Calculated properties

Compound	Symmetry	System	Functional	Remark	Result
AsGe2Ta5	I4/mcm	start: r²SCAN	G0W0 from r²SCAN	-	inelastic lifetime τ of 2 eV electrons in the G0W0 approximation 8.1 fs; electron IMFP at 2 eV (G0W0) 2.0 nm; inelastic lifetime τ of 2 eV holes in the G0W0 approximation 13.6 fs; hole IMFP at 2 eV (G0W0) 3.1 nm; electron IMFP at 5 eV (G0W0) 0.5 nm
AsNaNb2O8	P21/c	-	HSE06	-	calculated minimum direct energy gap 4.47 eV; calculated band-gap energy (incl. SOC) 4.45 eV
Fe8Ir	I4/mmm	-	r2SCAN	-	largest local moment 2.88 Bohr magnetons; magnetization 2.39 T; spin polarization ratio at the Fermi energy (absolute value) 53 %; energy by which FM order is favored over the best competing order 262 meV per magnetic atom
CdAlON	Pmc21	-	Boltzmann equation in r²SCAN	without scattering by electrons	ratio of κL in the most conductive direction to that in the least conductive at 300 K (Boltzmann transport, r²SCAN) 2.44; smallest principal value of the lattice thermal conductivity tensor at 300 K from the Boltzmann transport equation with r²SCAN 11.94 W/(m·K); directionally averaged lattice thermal conductivity κL at 300 K from the r2SCAN phonon BTE 19.34 W/(m·K)